- Zr₂NbC₃ (space group No. 71): r2SCAN compression modulus 258 GPa
- Mg3Al (space group I4/mmm), no spin: r2SCAN compression modulus 49 GPa
- Na₂RuO₃ (space group No. 12): r2SCAN compression modulus 107 GPa
- ZrNi4As2 (space group P42/mnm): r2SCAN compression modulus 187 GPa
- RuSi₂ (space group No. 64): r2SCAN compression modulus 201 GPa
- NbNi₄As₂ (space group No. 136): r2SCAN compression modulus 202 GPa
- SiSe (space group Pnma): r2SCAN compression modulus 22 GPa
- K₂NaSb (space group No. 63): r2SCAN+rVV10 compression modulus 14 GPa
- Fe₂InO₄ (space group No. 12): r2SCAN compression modulus 171 GPa
- Cu₂CoO₄ (space group No. 12): r2SCAN compression modulus 178 GPa
- Y2NiOs3 (space group P63/mmc): r2SCAN compression modulus 196 GPa
- LiFeP (space group P4/nmm), no spin: r2SCAN compression modulus 84 GPa